formula; symmetry; case; theory; remark; result; observed
ScNbAl2Sb2; Pm; -; PBEsol; -; "unit cell dimension a 3.945 Å; unit-cell parameter b 3.971 Å; unit-cell parameter c 7.647 Å; crystallographic density Dx 6.245 g/cm3; avg. NN distance rNN 2.816 Å; avg. distance from Al to its 6 NNs 2.819 Å"; -
HfZr2CN2; P3m1; P_{N} defect (next to 3 Hf and 3 Zr), 1-in-8 replacement; MACE-MPA-0 (machine-learned potential); -; substitution energy E_sub 2.3 eV; -
CdI2-type iron diiodide; -; two-dimensional crystal, thickness of 2 layers; LDA; not the ground state; WF 5.0 eV; -
Si2CGe; Cm; B_{C} defect (site 1 of 3), 11.1% B doping; LDA; -; "unit cell dimension a 11.56 Å; unit-cell parameter b 3.354 Å; unit-cell parameter c 10.00 Å; average of the 4 shortest interatomic distances from the doping site 1.978 Å; relative change in volume per atom 0.621 %"; -
PtAu5; C2/m; -; EAM (force field); -; mean atomic volume 18 A^3/atom; -
theta-tantalum(III) nitride; -; -; r2SCAN; -; heat of formation -1.3 eV atom⁻¹; TaN (hexagonal): formation enthalpy = -251 kJ/mol (298 K)
SnSi3O8; C2; -; r²SCAN+D3(BJ); doubtful; directionally averaged hole effective mass (harmonic mean) 4.031 m₀; -
PtPdGeSi; Pmc21; (010) face, 6.1 Å thin film; MS2; -; WF 4.3 eV; -